{"formula": "A-type La2O3", "case": "Zn_La defect, charge -1", "xc": "r2SCAN meta-GGA", "remark": "such values missed their lab check, which had only other elements", "average change in lanthanum 3d binding energy from its perfect-crystal value for 3 atoms 3.3 Å from the defect center (initial-state approximation) [eV]": -0.13, "average change in lanthanum 3d binding energy from its perfect-crystal value for 5 atoms 3.9 Å from the defect center (initial-state approximation) [eV]": -0.03}